formula, symmetry, method, remark, ΔHf [eV atom⁻¹]
ordered Cs₂CdSn₀.₅Si₀.₅, Amm2, PBEsol, -, -0.1
Ga7N5As2, R3m, HSE06, -, -0.3
MgHgSn2As2P2, C2, PBEsol, -, -0.1
Sr4Y3Sc5O16, Pm, SevenNet-l3i5 (machine-learned potential), -, -3.3
Bi₄SOSe₂Cl₄, Cm, rVV10, -, -0.9
Cu₂HgGeS₂Te₂, C2, optB88-vdW, -, -0.3
Mn2CuMoO6, R3, r²SCAN-L, doubtful: it includes the strain energy of another functional's geometry, -1.7
MgYPd₄, F4̄3m, LDA, -, -0.7